DFT results

PBE run on Ca₂CuNiO₆ (P4/mmm) finished: magnetic moment = 0.11 μB per atom
SCAN run on In4Ga2P3As3 (Cm), -1.5% biaxial strain in the (001) plane finished: electron effective mass = 0.06 electron masses